First-principles data

DFT (r2SCAN) predicts that cesium potassium aluminum hydride (Cs₂KAlH₆) (space group Fm-3m, #225) has an electron density-of-states effective mass of 0.39 m_0, a N_C (300 K) of 6.1e+18 cm⁻³, an energy offset of the second conduction band from the first of 2.91 eV, an effective mass of holes of 6.8 m_0, a valence band DOS mass of 22 m_0 and a N_V (300 K) of 2.6e+21 cm⁻³.

DFT (r2SCAN) predicts that O₇P₂Pb₂ (space group P-1, #2) has an electron density-of-states effective mass of 1.0 m_0, a N_C (300 K) of 2.7e+19 cm⁻³, an energy offset of the second conduction band from the first of 0.11 eV, an effective mass of holes of 10 m_0, a valence band DOS mass of 10 m_0 and a N_V (300 K) of 8.3e+20 cm⁻³.

DFT (r2SCAN) gives Li₂O₄Te (space group P4₁22, #91) an electron density-of-states effective mass of 0.63 m_0, a N_C (300 K) of 1.3e+19 cm⁻³, an energy offset of the second conduction band from the first of 0.96 eV, an effective mass of holes of 8.3 m_0, a valence band DOS mass of 10 m_0 and a N_V (300 K) of 8.4e+20 cm⁻³.

DFT (r2SCAN) gives K2MgO2 (space group Ibam) an electron density-of-states effective mass of 0.41 m_0, a N_C (300 K) of 6.5e+18 cm⁻³, an energy offset of the second conduction band from the first of 2.89 eV, an effective mass of holes of 2.7 m_0, a valence band DOS mass of 2.8 m_0 and a N_V (300 K) of 1.2e+20 cm⁻³.

DFT (r2SCAN) gives CuCrSnSe4 (space group Imma) an electron density-of-states effective mass of 0.53 m_0, a N_C (300 K) of 9.6e+18 cm⁻³, an energy separation to the next conduction band of the same spin of 0.09 eV, an effective mass of holes of 0.84 m_0, a valence band DOS mass of 1.4 m_0 and a N_V (300 K) of 4.3e+19 cm⁻³.

r2SCAN+rVV10 gives calcium aluminum telluride (CaAl₂Te₄) (space group I422, #97) an electron density-of-states effective mass of 0.30 m_0, a N_C (300 K) of 4.1e+18 cm⁻³, an energy offset of the second conduction band from the first of 1.23 eV, an effective mass of holes of 0.55 m_0, a valence band DOS mass of 1.7 m_0 and a N_V (300 K) of 5.5e+19 cm⁻³.

r2SCAN+U gives manganese gallium oxide (Mn₃Ga₂O₈) (space group C2/m, #12) an electron density-of-states effective mass of 4.0 m_0, a N_C (300 K) of 2e+20 cm⁻³, an energy separation to the next conduction band of the same spin of 0.08 eV, an effective mass of holes of 2.8 m_0, a valence band DOS mass of 3.7 m_0 and a N_V (300 K) of 1.8e+20 cm⁻³.

r2SCAN+rVV10 predicts that sodium lanthanum protactinium selenide (NaLa₂PaSe₆) (space group R3, #146) has an electron density-of-states effective mass of 21 m_0, a N_C (300 K) of 2.3e+21 cm⁻³, an energy offset of the second conduction band from the first of 0.18 eV, an effective mass of holes of 5.9 m_0, a valence band DOS mass of 13 m_0 and a N_V (300 K) of 1.2e+21 cm⁻³.